epsilon-niobium nitride by SCAN → theoretical band-gap energy 0.00 eV [observed: NbN (δ, cubic, Fm-3m): band gap 0 eV (a metal, no gap)]
bismuth diselenide (P1̄), pressure: 3 GPa by HSE12+SOC → theoretical band-gap energy 0.37 eV
SnCdZnSe₃ (Imm2) by HSE → theoretical band-gap energy 1.27 eV
In₄Se₅S₃ (Cm), Cm atomic arrangement with 33% mixed pairs by DD-RSH-CAM → theoretical band-gap energy 1.15 eV
Zr₄Fe₂Pt₂SbAs₃ (C2), (100) biaxial strain, ε = -4.5% by HSE → theoretical band-gap energy 1.54 eV
CdPt₂Al (P4/mmm), same cell size and shape as MgPt₂Al by HSE → theoretical band-gap energy 0.00 eV
CaBi2SnO6 (R3) by DD-r²SCANH → theoretical band-gap energy 4.69 eV
CaSiSe3 (Pm-3m) by HISS → theoretical band-gap energy 0.00 eV
MgHF (Pmn2₁) by GLLB-SC → theoretical band-gap energy 8.68 eV
Ga₄NSb₃ (P3m1) by TASK → theoretical band-gap energy 0.00 eV
Ge₆SSe₃Te₂ (P3m1), (0001) biaxial strain, ε = +2% by HSE → theoretical band-gap energy 0.89 eV
MnPt₃ (P4/mmm), (001) biaxial strain, ε = +1.6% by GGA-PBEsol → theoretical band-gap energy 0.00 eV
Nb₂Ti₂BiSb (I4mm) by HSE → theoretical band-gap energy 0.00 eV
Pb₅Sn₂Se₇ (Immm), Immm atomic arrangement with 29% mixed pairs by HSE → theoretical band-gap energy 0.40 eV
CZTS (Ama2) by TPSS → theoretical band-gap energy 0.00 eV
ZrTi₂WC₄ (C2/m) by GGA-PBEsol → theoretical band-gap energy 0.00 eV
rutile VO2 (P42/mnm) by revTPSS → theoretical band-gap energy 0.00 eV [observed: VO2 (phase not stated): optical gap 0.6 eV (semiconducting low-temperature phase, approximate, gradual absorption edge, optical absorption)]
C₁₂Br₈N₄S₂ (C2/m), same cell size and shape as C₁₂Cl₈N₄S₂ by HISS+SOC (remark: doubtful: the gap is so narrow that the bands may be crossed or inverted) → theoretical band-gap energy 0.05 eV
InSbTe2 (C2/m) by SCAN0 → theoretical band-gap energy 1.24 eV
NiAu4 (I4/mmm) by vdW-DF-cx → theoretical band-gap energy 0.00 eV
Ga3Al2N4P (R3m), +1.2% uniaxial strain along [0001] by r²SCAN → theoretical band-gap energy 0.00 eV
Sr₂MgPd₄Sb₃ (P4̄m2), (100) biaxial strain, ε = +1.2% by v2-sregTM → theoretical band-gap energy 0.00 eV
Ag₂AlGaS₄ (I4̄) by HSE06@PBE → theoretical band-gap energy 2.69 eV
Ag₄SiGeS₆ (P1), -1% [100] uniaxial strain by PBEsol+D3 → theoretical band-gap energy 0.94 eV